DFT results

* gas-phase dissociative ionization e⁻ + AlCl(NEtMe) → AlCl⁺ + NEtMe + 2 e⁻: CCSD(T)//ωB97X-D3(BJ) (remark: not checked against measurements) thermochemical threshold at 0 K 11.14 eV
* amorphous InGaZnO4 of low density (5.24 g/cm³), Ga atom (neighbours O at 1.84, 1.87, 1.88 and 1.94 Å; nearest metal Zn at 3.05 Å; 3.89 Å from the defect) at an O vacancy (charge +1; the missing O was bonded to 2 Ga and 1 Zn; nearest metals Ga at 1.8 Å, Ga at 1.8 Å, Zn at 2.1 Å, Zn at 2.9 Å and Zn at 3.6 Å): DFT-r2SCAN (remark: a learned potential made the glass; the structure isn't a minimum in HSE06; this form is never the stable one in HSE06) s-orbital spin population in the atom's PAW sphere 0.005 electrons, l = 1 projected spin population in the atom's PAW augmentation sphere 0.004 electrons, d-projected spin population within the atomic PAW sphere 0.001 electrons
* amorphous SiO2 with 4.1 OH per nm², reaction O-[C4H12NSi]* + Ru(acac)3 → O-Ru(acac)2* + [C4H12NSi]acac (Ru(acac)3 = tris(acetylacetonato)ruthenium) at a full inhibitor layer of bis(dimethylamino)dimethylsilane (bound by SiMe2(NMe2)2 + H* → SiC4H12N* + C2H7N; 2.1 per nm²), 1.45 nm² cell: optB88-vdW//r2SCAN+rVV10 (remark: not checked against measurements; a higher saddle may lie on the way; one patch of a glass that a learned potential made; the slab has a lower form) transition-state level, with the zero of energy at the separated reactants 2.48 eV
* gaseous Ti(OH)(OMe)3: PBE0-D3(BJ) molecular dipole moment 2.09 D, highest occupied molecular orbital eigenvalue, ε_HOMO -7.87 eV, theoretical HOMO-LUMO energy gap 7.12 eV, ZPE correction to the electronic energy 361.2 kJ mol⁻¹, absolute entropy at 298 K (standard state) 497 J/(mol K), strongest IR band position (harmonic) 1192 cm⁻¹
* amorphous Si₃N₄ with areal densities of 4.3 × 10¹⁴ NH₂/cm² and 4.3 × 10¹⁴ NH/cm², C atom (bonded to 3 H and Al; one of 2 alike) of intact adsorbed AlMe2(OiPr), at a coverage of 0.86/nm²: PBEsol ΔSCF on r2SCAN+rVV10 geometries (remark: not checked against measurements; one small patch, and a learned potential made the glass; the surface is metastable, as it has a lower form) C 1s BE shift from the gas-phase DMAI value for C with bonds to 3 H and Al -2.21 eV
* Ta₅Ge₃ (I4/mcm), r2SCAN lattice parameters and atomic positions: DFT-PBEsol Sharvin conductance per unit area through the (001) plane 0.309 ×10¹⁵ S/m², Sharvin conductance per unit area through the (100) plane 0.276 ×10¹⁵ S/m², Sharvin conductance per unit area through the (110) plane 0.287 ×10¹⁵ S/m², Sharvin conductance per unit area through the (101) plane 0.313 ×10¹⁵ S/m², Sharvin conductance per unit area through the (111) plane 0.314 ×10¹⁵ S/m²
* Al(N(CH₃)₂)2Br(ad) → Al(N(CH₃)₂)Br(ad) + N(CH₃)₂(ad) on Al₃Sc(111) (Al/Sc-terminated): RPBE//rev-vdW-DF2 (remark: this method puts whole depositions too far uphill) energy change of the surface reaction, each species adsorbed on its own -0.04 eV
* AlAs (F-43m), Cd on Al's site at the intrinsic stacking fault on (111), charge -1: HSE06 on r2SCAN geometries (remark: not checked against measurements) dopant segregation energy at the site closest to the fault plane, taken from the side of the polar fault with the lower dopant energy, negative values meaning segregation is favored -0.001 eV, minimum segregation energy over sites near the planar fault, for the side of the polar fault on which the defect has the lower energy, negative if bound to the fault -0.019 eV
* Si (silicon), interstitial zirconium atom (Zrᵢ), charge +1, spin 3/2, about Td symmetry, nucleus: Si with 4 Si at 2.32 to 2.47 Å and 1 Zr at 2.53 Å, 2.53 Å from the atom with the most spin, mean of 4 alike: DFT-HSE06 site spin magnetisation (Voronoi-cell integration) 0.074 electrons, local p-channel spin population (PAW-sphere projection) -0.007 electrons, d-orbital spin population in the atom's PAW sphere 0.017 electrons
* gaseous SiHFClBr, name: bromochlorofluorosilane: B2GP-PLYP-D3(BJ)//ωB97X-D3(BJ) (remark: not checked against measurements) adiabatic electron affinity 0.46 eV, VDE of the anion 2.62 eV
* silicon oxycarbide (amorphous, 9 at% C, 0 at% H, model formula Si₄₂C₁₀O₆₄), one CO2 molecule, at the limiting aperture of a single model cell, centered 2.83 Å from the closest atom of the undeformed glass, with a nearest contact of 2.84 Å from diffusant C to network O: PBE0-D3(BJ) on r2SCAN+rVV10 geometries (remark: not checked against measurements; the glass is a bond-switching model; for the intact gas, which may also react with the glass; one of the path's saddles is unconfirmed, so the barrier may be too low) gas permeation barrier, taken as the maximum insertion energy along the easiest path through the glass with respect to the free gas -0.25 eV, overall diffusion barrier along the optimal minimum-energy path (MEP) through the glass, referenced to the lowest-energy site 0.13 eV
* m-phase ZrO₂ (P21/c) with a silicon content of 6.25% of all cations, in-plane lattice fixed to the polar phase's (001) plane at -1% biaxial strain, most stable orientation of this phase, one Zr₃₀Si₂O₆₄ special quasirandom structure: r2SCAN+rVV10 (remark: the monoclinic phase is strongly distorted) average Z*_Born(Si) 3.86 e, average Z*_Born(Zr) 5.29 e, average Z*_Born(O) -2.60 e
* substrate-free ZrO₂ film with a thickness of 8 cation layers, cut parallel to the (001) plane of the polar Pca21 crystal, c as polar axis, positive polar surface functionalized with OH⁻ and negative one with H⁺, areal density 1 per 27 Å² each: one-shot HSE06 on r2SCAN+rVV10 orbitals and geometries (remark: not checked against measurements; sensitive to the arrangement of H; the k-mesh can miss a band edge) ionization energy at the positive polar face 7.35 eV, ionization potential of the negatively polarized surface 7.22 eV, electron affinity E_vac − EC on the side with positive bound polarization charge 2.32 eV, electron affinity of the negative polar surface 2.19 eV, theoretical energy gap (counting any surface states) 5.03 eV
* AlN (aluminum nitride), phosphorus atom occupying an aluminum lattice site (P_Al), charge -1, spin 1/2, about Cs symmetry, nucleus: Al with 4 N at 1.87 to 1.90 Å, 5.81 Å from the atom with the most spin, mean of 2 alike: PBEsol on HSE06 geometries (remark: this charge is never the stable one) ²⁷Al CQ 1.96 MHz, site spin magnetisation (Voronoi-cell integration) 0.003 electrons
* substrate-free Hf₀.₅Zr₀.₅O₂ film with a thickness of 4 cation layers, cut parallel to the (001) plane of the polar Pca21 crystal, polarization along c, alternating Hf and Zr planes, 1 F⁻ adsorbed on the positive surface and as many O replaced by F on the negative surface per 26 Å² cell: one-shot HSE06 on r2SCAN+rVV10 orbitals and geometries (remark: not checked against measurements; the k-mesh can miss a band edge) ionization energy at the positive polar face 7.14 eV, ionization potential of the negatively polarized surface 8.15 eV, electron affinity E_vac − EC on the side with positive bound polarization charge 2.21 eV, electron affinity of the negative polar surface 3.22 eV, theoretical energy gap (counting any surface states) 4.94 eV
* amorphous Al2O3 with 7.2 OH per nm², reaction O-H* + AlMe2(OiPr) → O-AlMe2* + iPrOH (AlMe2(OiPr) = isopropoxodimethylaluminium), 1.11 nm² cell: rev-vdW-DF2//r2SCAN+rVV10 (remark: r2SCAN+rVV10 missed its lab check on barriers; an unconfirmed saddle; includes a surface proton's move; one patch of a glass that a learned potential made; the slab has a lower form) reaction barrier from the adsorbed state 0.15 eV
* Si vacancy near the interface of HfO2/SiO2 on Si0.75Ge0.25(001) strained to Si, 7.3 Å into the Si0.75Ge0.25 from interface 1, the upper (001) face of Si0.75Ge0.25 against SiO2, at a site bonded to 2 Ge + 2 Si: DFT-HSE06 (remark: one site in one model) total spin magnetization in charge state 0 2 Bohr magnetons, shortest Si-Ge internuclear distance across the vacancy with the defect in charge state 0 3.03 Å, peak single-atom spin from Hirshfeld population analysis, on Si, in the 0 charge state 0.49 Bohr magnetons
* reaction Ru(acac)2(CO)2* → Ru(acac)2(CO)* + CO* on Ru(0001) precovered with 5.0 H per nm², 1.59 nm² cell, acac: acetylacetonate: RPBE//rev-vdW-DF2 (remark: the search may have missed a lower arrangement of the layer; any barrier to entering the layer is left out) transition-state energy referenced to the vapour-phase reactant 0.78 eV
* amorphous mixed oxide of indium, gallium and zinc in the atomic proportions 5:1:3, In atom (neighbours O at 2.06, 2.12, 2.21, 2.23, 2.28 and 2.57 Å; nearest metal In at 3.18 Å; 4.34 Å from the defect) at an O vacancy (charge +1; the missing O was bonded to 4 In; nearest metals In at 2.0 Å, In at 2.3 Å, In at 2.4 Å, In at 2.6 Å and In at 3.7 Å): DFT-r2SCAN (remark: a learned potential made the glass; it may ionize in a larger cell; this form is never the stable one in HSE06) s-orbital spin population in the atom's PAW sphere 0.004 electrons, l = 1 projected spin population in the atom's PAW augmentation sphere 0.001 electrons, d-projected spin population within the atomic PAW sphere 0.000 electrons
* C11b MoSi2(110) / about 10 Å of melt-quenched TaN / C11b MoSi2(110) junction, lowest-E of 3 small models, layers in order from the bottom up, parallel close-packed rows: DFT-r2SCAN (remark: this method missed its lab check; a learned potential made the glass) unrelaxed work of separation at the weakest rigid cut 3.93 J/m2, W_sep (relaxed) at the weakest rigid cut 2.67 J/m2, rigid work of separation (between the lower MoSi2 and the TaN) 4.55 J/m², rigid work of separation (between the TaN and the upper MoSi2) 3.93 J/m²
* SiHN(CH3)2 adsorbed on Mo(321): optB88-vdW//rev-vdW-DF2 (remark: the same calculation in rev-vdW-DF2 missed its lab check) formation energy referenced to gas-phase CH₄, NH₃, SiH₄ and H₂ -0.97 eV
* amorphous hydrogenated silicon carbonitride (a-SiCN:H) containing 39 at.% hydrogen (Si₃₆N₂₂C₂₈H₅₄ model), reaction Si-CH3 + H2O → Si-OH + CH4 of one molecule with one Si-CH3 bond, at the bond with the most stable TS found: rev-vdW-DF2 on r2SCAN+rVV10 geometries (remark: barely checked against measurements; the glass is a bond-switching model; probably about 0.2 eV too low, to judge by coupled cluster on molecules) E_act with respect to the molecule's most favorable state next to the bond 1.82 eV
* Cl-terminated Si(001)-(2×1) with a subsurface Ge neighbour (one atom, just below the reaction site), reaction H2(g) + Cl* → H* + HCl(g) (exchange with a surface group; the two bonds swap partners) at a surface Si atom, in-plane supercell area 2.36 nm²: r2SCAN+rVV10 length of the newly formed H-Si bond in the product 1.49 Å
* amorphous-phase In₂O₃, O atom (neighbours In at 2.16 Å (which has 5 O), In at 2.20 Å (5 O), In at 2.22 Å (5 O), In at 2.28 Å (6 O); 2.6 Å from the defect) at an O vacancy (charge +2; the missing O was bonded to 3 In; nearest metals In at 2.2 Å, In at 2.6 Å, In at 2.7 Å, In at 3.4 Å and In at 3.7 Å), broadening = 1 eV, energy calibrated to expt. ZnO peak: r2SCAN with a full core hole (remark: such values missed their lab check; a learned potential made the glass; includes a lasting rearrangement of the glass) oxygen K-edge XAS onset (0.25 Mb cross-section threshold) 531.22 eV, centre of gravity of the oxygen K-edge X-ray absorption spectrum over 528–548 eV 538.36 eV, 1st peak energy in O K-XANES (of 3 peaks) 533.3 eV, photon energy of O K-edge absorption peak 2 of 3 537.3 eV, energy of the 3rd of 3 peaks in the O K-edge XAS spectrum 541.4 eV